Compound & Case & Theory & Remark & Result \\
\hline
InGaZnO₄ (amorphous, low density, 5.53 g/cm³) & In atom (bonded to 6 O at 2.11 to 2.62 Å), defect-free, quenched sample 7 & r2SCAN & such values missed their lab check, which had only other elements; a learned potential made the glass & indium-115 quadrupolar coupling C_Q -85 MHz; electric field gradient asymmetry parameter 0.64 \\
a-InGaZnO (In:Ga:Zn = 3:1:1) & In atom (bonded to 5 O and 1 H; to 6 O without the defect; 2.06 Å from the defect) at an O vacancy holding one H (charge +1; as H on metal; the missing O was bonded to 3 In and 1 Ga; nearest metals Ga at 1.7 Å, In at 2.3 Å, In at 2.6 Å, In at 2.7 Å and In at 3.3 Å) & LAK on r2SCAN geometries & such values missed their lab check, which had only other elements; a learned potential made the glass & indium-115 quadrupolar coupling C_Q -142 MHz \\